compound, space group, functional, remark, result
orthorhombic AgHgSI, P212121, r2SCAN with spin–orbit coupling, -, valence spin splitting 30 meV; valence spin splitting coefficient α 0.25 eV Å; conduction spin splitting 0.00 meV
SrAg8In4, I4/mmm, r2SCAN, -, colour CIELAB (L*) 89; colour CIELAB (a*) 2; colour CIELAB (b*) 5; colour CIELAB (C*) 5
monoclinic RbHg3F7, C2/m, r2SCAN shifted to the HSE06 gap, -, refractive index at long wavelengths 1.69; electronic permittivity 2.86; refractive index at 589 nm 1.72; birefringence at long wavelengths 0.044; birefringence at 589 nm 0.053; Abbe number 27
Cu2Ag3Au3, Immm, r2SCAN, -, mean interband ε2 from 800 to 2500 nm 19
tetragonal Cu5Zn4Ga, P4/mmm, r2SCAN, -, interband ε2 (0.5 eV) 39; interband ε2 (0.75 eV) 11; interband ε2 (1 eV) 7.9; interband ε2 (1.25 eV) 3.7; interband ε2 (1.5 eV) 5.1; interband ε2 (2 eV) 8.6
tetragonal La2Ir3CuAs4, P-4m2, r2SCAN, -, quadrupole coupling size (Cu) 3.81 MHz; highest NQR line (Cu) 1.91 MHz
triclinic NaTm(SeO4)2, P-1, HSE06, 4f levels left out, calculated least direct gap 5.63 eV
trigonal LaMgCu2Zn2, P-3m1, r2SCAN, -, unscreened plasma energy of free electrons 4.61 eV; least unscreened plasma energy over polarisations 3.07 eV; lowest plasmon 11.63 eV; plasmonic quality −ε1/ε2 at 633 nm 0.59; sunlight absorbed by an opaque piece 33 %; daylight through a 10 nm film 33 %